First-principles data

- Ga3BAsBi3 in Cm: LAK (remark: doubtful: it includes the strain energy of another functional's geometry) mixing enthalpy with respect to I-42m Ga4AsBi3 and I-42m B4AsBi3 53.16 meV/atom